{"formula": "NaLi3Ti4Ir4Sn4", "sg": "P-43m", "xc": "LDA", "hole mass (harmonic mean over directions) [m_e]": 0.869}